Calculated properties

Crystal & System & Theory & Remark & Vacuum level shift relative to the unmodified surface, referenced to the electrostatic potential deep in the slab [eV] \\
\hline
hydroxylated anatase TiO2(001), with 4.7 terminal OH per nm², after replacing 4.7 OH per nm² by Cl & 1.28 nm² cell & r2SCAN+rVV10 & - & 0.77 \\
HCl-adsorbed β-Si₃N₄(101̄0) (0.8 molecules/nm², initially bare) & 1.32 nm² supercell & RPBE//r2SCAN+rVV10 & a rebuilt layer, which a real surface needn't reach & -0.13 \\
initially bare Si0.5Ge0.5(100), with buckled dimers (p(2×2)), after adsorbing 1.6 F per nm² & 1.23 nm² supercell & RPBE//r2SCAN+rVV10 & one random arrangement of the alloy; r2SCAN+rVV10 missed its lab check on level shifts & 0.34 \\
amorphous SiO₂ with F (rearranged, 4.1 HF adsorbed per nm²) & 1.45 nm² supercell & rev-vdW-DF2//r2SCAN+rVV10 & a rebuilt layer, which a real surface needn't reach; one patch of a glass that a learned potential made & -0.35 \\
hydroxylated m-HfO₂(001) (7.6 bridging OH nm⁻²) after exchange of 0.9 OH nm⁻² for Br & 1.05 nm² supercell & r2SCAN+rVV10 & - & 0.25 \\
Ge(100) slab with Br surface coverage of 9.4 atoms per square nanometre, built from the bare p(2×2) surface with buckled dimers & 1.28 nm² supercell & RPBE//r2SCAN+rVV10 & a rebuilt layer, which a real surface needn't reach; r2SCAN+rVV10 missed its lab check on level shifts & 1.21 \\
Si(111) terminated with 1 ML H (one per top Si atom) and loaded with 1.7 HF/nm² & 1.15 nm² supercell & rev-vdW-DF2//r2SCAN+rVV10 & a rebuilt layer, which a real surface needn't reach; r2SCAN+rVV10 missed its lab check on level shifts & 0.25 \\
AlN(10-10), with one NH2 on each top Al and one H on each top N, after adsorbing 8.6 HF per nm² & 0.93 nm² cell & r2SCAN+rVV10 & a rebuilt layer, which a real surface needn't reach & -0.21 \\
HF/wz-ZnO(101̄0) adsorption system (8.9 molecules nm⁻², initially bare surface) & 1.34 nm² supercell & RPBE//r2SCAN+rVV10 & a rebuilt layer, which a real surface needn't reach & 0.66 \\
restructured amorphous InGaZnO₄ bearing OH groups, of which 5.2 per nm² have been replaced with chlorine & 1.16 nm² supercell & rev-vdW-DF2//r2SCAN+rVV10 & a rebuilt layer, which a real surface needn't reach; one patch of a glass that a learned potential made & 1.00 \\
originally bare (0001) face of alpha-Al₂O₃ after uptake of 2.9 HBr molecules per square nanometer & 1.37 nm² supercell & rev-vdW-DF2//r2SCAN+rVV10 & - & 1.84 \\
Br-substituted m-ZrO₂(1̄11), initially bare, with 3.0 O per nm² removed and 2 Br added for each & 1.33 nm² supercell & r2SCAN+rVV10 & - & 1.25 \\